Calculations on Zr9C [P-3m1] with r²SCAN yield a largest atom-resolved magnetic moment of 0.10 Bohr magnetons, a magnetisation μ0M of 0.00 T, a magnitude of the spin polarization at the Fermi level of 0.00 % and an energy gain of the FM state over the most stable alternative spin configuration of -27 meV per magnetic atom. Calculations on Zr2GeO2 [Amm2] with r²SCAN (remark: the magnetic order is undecided) yield a largest atom-resolved magnetic moment of 0.20 Bohr magnetons, a magnetisation μ0M of 0.04 T, a magnitude of the spin polarization at the Fermi level of 3 % and an energy gain of the FM state over the most stable alternative spin configuration of -1 meV per magnetic atom. Calculations on Ti3Mn8Sn5 [Pm-3m] with r²SCAN yield a largest atom-resolved magnetic moment of 3.62 Bohr magnetons, a magnetisation μ0M of 1.00 T and a magnitude of the spin polarization at the Fermi level of 1 %. Calculations on Co4NiIr5 [P2/m] with r²SCAN yield a largest atom-resolved magnetic moment of 2.07 Bohr magnetons, a magnetisation μ0M of 0.92 T, a magnitude of the spin polarization at the Fermi level of 17 % and an energy gain of the FM state over the most stable alternative spin configuration of 12.3 meV per magnetic atom. Calculations on Mn3Te4 [C2/m] with r²SCAN (remark: the magnetic order is undecided) yield a largest atom-resolved magnetic moment of 4.30 Bohr magnetons, a magnetisation μ0M of 0.82 T, a magnitude of the spin polarization at the Fermi level of 99 % and an energy gain of the FM state over the most stable alternative spin configuration of 0.0 meV per magnetic atom. With r²SCAN+U, we obtain for Fe3ScO6 [Pna21] a largest atom-resolved magnetic moment of 3.89 Bohr magnetons, a magnetisation μ0M of 0.00 T and an energy gain of the FM state over the most stable alternative spin configuration of -200 meV per magnetic atom. With r²SCAN, we obtain for Mn2FeAl [Imm2] a largest atom-resolved magnetic moment of 3.22 Bohr magnetons, a magnetisation μ0M of 0.00 T, a magnitude of the spin polarization at the Fermi level of 0.00 % and an energy gain of the FM state over the most stable alternative spin configuration of -63 meV per magnetic atom. With r²SCAN+U, we obtain for NiIn2GeO6 [R3] a largest atom-resolved magnetic moment of 1.71 Bohr magnetons, a magnetisation μ0M of 0.00 T and an energy gain of the FM state over the most stable alternative spin configuration of -1 meV per magnetic atom. Calculations on V4O5 [P4_1] with r²SCAN+U (remark: the magnetic order is undecided) yield a largest atom-resolved magnetic moment of 2.04 Bohr magnetons, a magnetisation μ0M of 0.00 T and an energy gain of the FM state over the most stable alternative spin configuration of -133 meV per magnetic atom. Calculations on CuBO3 [R-3c] with r²SCAN+U yield a largest atom-resolved magnetic moment of 0.99 Bohr magnetons, a magnetisation μ0M of 0.00 T and an energy gain of the FM state over the most stable alternative spin configuration of -143 meV per magnetic atom. With r²SCAN+U+rVV10, we obtain for CoSn2O2F3 [Pc] a largest atom-resolved magnetic moment of 2.62 Bohr magnetons, a magnetisation μ0M of 0.00 T and an energy gain of the FM state over the most stable alternative spin configuration of -14 meV per magnetic atom. Calculations on TaFeAl2 [R3m] with r²SCAN (remark: the magnetic order is undecided) yield a largest atom-resolved magnetic moment of 2.91 Bohr magnetons, a magnetisation μ0M of 0.00 T, a magnitude of the spin polarization at the Fermi level of 0.00 % and an energy gain of the FM state over the most stable alternative spin configuration of -56 meV per magnetic atom. With r²SCAN, we obtain for Cu3GeO5 [P2/c] a largest atom-resolved magnetic moment of 0.64 Bohr magnetons, a magnetisation μ0M of 0.00 T and an energy gain of the FM state over the most stable alternative spin configuration of -34 meV per magnetic atom. Calculations on Ru2P2Se [P21] with r²SCAN+rVV10 yield a largest atom-resolved magnetic moment of 0.27 Bohr magnetons, a magnetisation μ0M of 0.00 T and a magnitude of the spin polarization at the Fermi level of 0.00 %. With r²SCAN, we obtain for Cr2WO7 [Cm] (remark: the magnetic order is undecided) a largest atom-resolved magnetic moment of 1.76 Bohr magnetons, a magnetisation μ0M of 0.36 T, a magnitude of the spin polarization at the Fermi level of 91 % and an energy gain of the FM state over the most stable alternative spin configuration of 3 meV per magnetic atom. With r²SCAN, we obtain for Ba5Zr2P3 [P4/mmm] (remark: the magnetic order is undecided) a largest atom-resolved magnetic moment of 0.19 Bohr magnetons, a magnetisation μ0M of 0.00 T, a magnitude of the spin polarization at the Fermi level of 0.00 % and an energy gain of the FM state over the most stable alternative spin configuration of -24 meV per magnetic atom. With r²SCAN, we obtain for Mn2Ga6P [Cmm2] (remark: the magnetic order is undecided) a largest atom-resolved magnetic moment of 3.71 Bohr magnetons, a magnetisation μ0M of 0.00 T and a magnitude of the spin polarization at the Fermi level of 7 %. Calculations on Li23(O2)24 [C2/m] with r²SCAN (remark: the magnetic order is undecided) yield a largest atom-resolved magnetic moment of 0.46 Bohr magnetons and a magnetisation μ0M of 0.44 T. With r²SCAN+rVV10, we obtain for α-AgCuPO4 a largest atom-resolved magnetic moment of 0.69 Bohr magnetons, a magnetisation μ0M of 0.00 T and an energy gain of the FM state over the most stable alternative spin configuration of -13.7 meV per magnetic atom. With r²SCAN+U, we obtain for TlNiInI6 [P312] a largest atom-resolved magnetic moment of 1.56 Bohr magnetons, a magnetisation μ0M of 0.00 T and an energy gain of the FM state over the most stable alternative spin configuration of -2 meV per magnetic atom. With r²SCAN+U, we obtain for Fe21Ga7O40 [C2] a largest atom-resolved magnetic moment of 3.96 Bohr magnetons, a magnetisation μ0M of 1.13 T and an energy gain of the FM state over the most stable alternative spin configuration of -97 meV per magnetic atom. Calculations on BiOsO4 [P2_1/c] with HSE06 yield a largest atom-resolved magnetic moment of 1.09 Bohr magnetons and a magnetisation μ0M of 0.00 T. With r²SCAN+rVV10, we obtain for Co3TiS5 [I-4] (remark: the magnetic order is undecided) a largest atom-resolved magnetic moment of 2.11 Bohr magnetons, a magnetisation μ0M of 0.00 T and a magnitude of the spin polarization at the Fermi level of 0.00 %. Calculations on Ni5Pd2Cu [P4/mmm] with GGA-PBEsol (remark: the magnetic order is undecided) yield a largest atom-resolved magnetic moment of 0.72 Bohr magnetons, a magnetisation μ0M of 0.44 T, a magnitude of the spin polarization at the Fermi level of 75 % and an energy gain of the FM state over the most stable alternative spin configuration of 1 meV per magnetic atom.